First-principles data

formula & symmetry & system & functional & smallest-magnitude principal value of the ¹³C hyperfine tensor [MHz] & ¹³C hyperfine tensor eigenvalue with the second-largest absolute value [MHz] & A(¹³C) principal value (largest in magnitude) [MHz] & core polarisation term of the ¹³C isotropic HFCC [MHz] \\
\hline
3C-SiC & F-43m & B on Si's site next to B on Si's site, 3C polytype, charge -1, spin 1/2, about Cs symmetry, nucleus: C with 4 Si at 1.88 to 1.90 Å, 2.96 Å from the atom with the most spin, mean of 2 alike & HSE06 & 10.9 & 11.2 & 22.8 & -3.94 \\
carbon (C) & Fd$\bar{3}$m & Ti$_\text{C}$ defect, charge +1, spin 1/2, about C1 symmetry, nucleus: C with 3 C at 1.46 to 1.53 Å and 1 Ti at 1.81 Å, 1.81 Å from the atom with the most spin, the lower in isotropic coupling's size of 2 such & HSE06 & -1.41 & -1.95 & 61.0 & -23.7 \\